{"formula": "silver interstitial in amorphous Si3N4", "case": "charge +1, mean over cells", "xc": "RPA on r2SCAN's orbitals", "remark": "not checked against measurements; a learned potential made the glass; a lower path may be missing; the guest binds to a flaw of the glass in some cells; from 1 of 4 cells", "migration-barrier difference from r2SCAN for moving 10 Å out of the lowest-energy site [eV]": 0.05}
{"formula": "an extra K atom in amorphous Sc2O3", "case": "charge +1, mean over cells", "xc": "RPA on r2SCAN's orbitals", "remark": "not checked against measurements; a learned potential made the glass; a lower path may be missing; from 1 of 2 cells", "migration-barrier difference from r2SCAN for moving 10 Å out of the lowest-energy site [eV]": 0.10}